{"formula": "Mo6GaAs", "sg": "Pm-3", "case": "In substituting for As, 1 in 4", "xc": "DFT (PBE)", "average DOS within approximately ±0.4 eV of the Fermi level [states/eV per atom]": 0.524}